Calculated properties

- W2MoTe2Se4 (space group P3m1, #156): r2SCAN+rVV10 shifted to the HSE06 gap long-wavelength limit of the optical refractive index n_∞ 3.63, electronic contribution to the dielectric constant 13.2, real refractive index (589 nm) 4.33, long-wavelength birefringence 0.796, Δn(589 nm) 1.265, lowest photon energy with direct absorption coefficient α_dir ≥ 1 μm⁻¹ 1.49 eV
- LiPdGeO4 (space group Imma): r2SCAN shifted to the HSE06 gap long-wavelength limit of the optical refractive index n_∞ 2.30, electronic contribution to the dielectric constant 5.31, real refractive index (589 nm) 2.62, long-wavelength birefringence 0.135, Δn(589 nm) 0.324, lowest photon energy with direct absorption coefficient α_dir ≥ 1 μm⁻¹ 2.31 eV
- BaCaFe4O7 (space group Cc, #9): r2SCAN+U shifted to the HSE06 gap long-wavelength limit of the optical refractive index n_∞ 2.03, electronic contribution to the dielectric constant 4.11, real refractive index (589 nm) 2.14, long-wavelength birefringence 0.012, Δn(589 nm) 0.060, lowest photon energy with direct absorption coefficient α_dir ≥ 1 μm⁻¹ 2.40 eV
- AmCl3 (americium trichloride) (space group P63/m, #176): r2SCAN shifted to the HSE06 gap long-wavelength limit of the optical refractive index n_∞ 1.96, electronic contribution to the dielectric constant 3.84, real refractive index (589 nm) 2.06, long-wavelength birefringence 0.127, Δn(589 nm) 0.213, lowest photon energy with direct absorption coefficient α_dir ≥ 1 μm⁻¹ 2.78 eV